{"compound": "chromium monosilicide", "space_group": "P63/mmc", "system": "FM", "method": "HSE06 hybrid DFT", "largest local magnetic moment (spin contribution) [μ_B]": 2.555}
{"compound": "Sm2TiAlO6", "space_group": "P4/mmm", "system": "at 3 GPa", "method": "DFT (PBE)", "N(E) within ~0.2 eV of EF [states/eV per atom]": 1.475, "spin polarization P close to the Fermi level [%]": 98.81, "largest local magnetic moment (spin contribution) [μ_B]": 5.299}